Q: What does HSE06 give for Ba2As2O7 (#15) (carriers: electrons)?
A: The HSE06 conduction-band effective mass in the light-mass direction is 0.39 m₀, the maximum eigenvalue of the electron effective mass tensor at the HSE06 level is 0.53 m₀, the assured HSE06 electron DOS effective mass is 0.46 m₀, the electron complexity factor (HSE06) is 1, the assured N_v*K* for electrons (HSE06) is 1 and the minimum vertical separation between the two lowest conduction bands near the CBM (HSE06) is 1.15 eV.

Task: estimate the HSE06 result for Sr4GeSi3O8(OH)8 (#3) (carriers: electrons).
Answer: HSE06 conduction-band effective mass in the light-mass direction 0.45 m₀, maximum eigenvalue of the electron effective mass tensor at the HSE06 level 0.51 m₀, assured HSE06 electron DOS effective mass 0.47 m₀, electron complexity factor (HSE06) 1, assured N_v*K* for electrons (HSE06) 1 and minimum vertical separation between the two lowest conduction bands near the CBM (HSE06) 1.87 eV